DFT results

tetragonal Al<sub>4</sub>Co<sub>3</sub>Ni (space group P4/mmm) was studied in DFT-r2SCAN, where its compression modulus equals 193 GPa.
trigonal Zn<sub>2</sub>YbP<sub>2</sub> (space group P-3m1) was studied in MACE-MPA-0 (machine-learned potential), where its compression modulus equals 78 GPa.
trigonal CdPb<sub>5</sub>SeTe<sub>5</sub> (space group P3m1) was studied in PET-OMAD-S (machine-learned potential), where its compression modulus equals 43 GPa.
trigonal IrSeF (space group P3m1) (lattice parameters set to IrSF values) was studied in DFT (LDA) (remark: doubtful: it relaxed to a cell whose proportions differ from the given one's by over 8%), where its compression modulus equals 146 GPa.
Within PET-OMat-S (machine-learned potential), Mo3AlC2 (space group P63/mmc) is found to have a compression modulus of 210 GPa.
Fe2P-type Pt<sub>2</sub>Ge was studied in DFT-PBEsol, where its compression modulus equals 205 GPa.
Within SevenNet-l3i5 (machine-learned potential), cubic NiIrTi<sub>6</sub> (space group Pm-3) is found to have a compression modulus of 153 GPa.
tetragonal InAg<sub>2</sub>Gd<sub>2</sub> (space group P4/mbm) was studied in DFT-PBEsol, where its compression modulus equals 71 GPa.